boron nitride(110) surface (F-43m), 12.8 Å thick film; DFT (LDA) (remark: doubtful: it includes the strain energy of another functional's geometry); surface formation energy: 3.41 J m⁻²
beta-gallium(II) sulfide (P6$_{3}$/mmc), 2D sheet, number of layers: 2; PBE+D3(BJ); mean NN distance: 2.342 Å; thickness between the outermost atoms: 12.37 Å; mean layer spacing: 7.727 Å
NiAl$_{2}$ (Immm); DFT-PBE; density of states N(E) averaged over approximately E$_{F}$ ± 0.2 eV: 0.267 states/eV per atom; average v$_{F}$: 7.788 10⁵ m/s
LaAu2Sn (Fm-3m), (110) surface, 5.1 Å film; MACE-MPA-0 (machine-learned potential); surface formation energy: 0.71 J m⁻²
InAl$_{6}$ (C2/m); PET-OMAD-S (machine-learned potential); formation energy: 0.08 eV per atom
YBiSSe$_{2}$ (R3m); PBE+D3(BJ); cell volume per atom: 26.8 Å³ per atom
MnFe$_{6}$(100) surface (C2/m), 10.1 Å thick film; CHGNet 0.3.0 (machine-learned potential); surface formation energy: 1.61 J m⁻²
TaAl$_{12}$(001) surface (Im-3), 11.5 Å thick film; DFT-PBEsol; WF: 4.19 eV
PtPdSi$_{2}$(010) surface (Pmc2$_{1}$), 5.9 Å thick film; DFT-PBE (remark: doubtful: it includes the strain energy of another functional's geometry); surface formation energy: 1.95 J m⁻²
ordered Sc$_{0.6}$Ga$_{0.4}$N (R-3m); DFT (LDA); cell volume per atom: 10.2 Å³ per atom
diamond-cubic germanium, neutral interstitial germanium (Ge$_\text{i}$), vs. pure elements, 32 atoms/cell; AM05; defect formation energy: 3.29 eV
Sn$_{3}$Ge$_{2}$SiN$_{8}$ (Pm), sulfur substitutional on nitrogen (SN) (site 1 of 8), 6.25% S-doped; DFT-HSE06; calculated widest DOS gap near the Fermi level E$_{F}$: 0.825 eV; calculated energy gap between occupied and unoccupied states: 0.393 eV; net spin magnetisation per cell: 0.996 μ_B; maximum local spin moment: 0.189 μ_B
W2Mo (Fmmm), (010) surface, 8.9 Å film; DFT-PBEsol; mean NN distance: 2.662 Å; distance between the top and bottom atomic planes of the slab: 6.539 Å; shortest interatomic contact: 2.654 Å
LiZn(001) surface (Fd-3m), 8.9 Å thick film; rSCAN; density of states N(E) averaged over approximately E$_{F}$ ± 0.2 eV: 0.362 states/eV per atom
NbSi2C3 (P3m1), neutral Nb interstitial, 24-atom cell, from the pure elements; DFT-r2SCAN; defect formation energy: 4.80 eV
TaNbO$_{5}$ (Pm), neutral tantalum vacancy defect (VTa), supercell of 28 atoms; DFT-PBE; avg. 1NN radial relaxation around the defect (+ outward, − inward): 0.132 Å; maximum host-atom displacement: 0.588 Å
Ga$_{2}$AlSbAs$_{2}$(11-20) surface (P3m1), 4.1 Å thick film; PET-MAD-S 1.6 (machine-learned potential); surface formation energy: 0.54 J m⁻²
GeSb$_{2}$STe$_{3}$, 2D sheet; DFT-PBEsol (remark: doubtful); ionization potential (IP): 4.36 eV
fluorite-type Al$_{2}$Cu(110) surface, 4.0 Å thick film; rev-vdW-DF2 (remark: doubtful: it includes the strain energy of another functional's geometry); surface formation energy: 1.37 J m⁻²
ordered AlAs$_{0.8}$Sb$_{0.2}$(100) surface (I-4m2), 4.1 Å thick film; DFT-HSE06; CBM depth below vacuum: 3.45 eV
BeBr2 (Ibam), neutral Xe interstitial, 30-atom cell, Be-rich; r2SCAN+D3(BJ); defect formation energy: 2.22 eV
FeCo$_{3}$(001) surface (C2/c), 6.1 Å thick film; MEAM (force field); surface formation energy: 2.03 J m⁻²
Si2CGe (P3m1), (11-20) surface, 5.2 Å film; PET-OMAD-S (machine-learned potential); surface formation energy: 0.87 J m⁻²
vacancy-ordered double perovskite cesium hexachlorostannate(IV), (110) face, 11.0 Å thick film; DFT-PBEsol; surface formation energy: 0.10 J m⁻²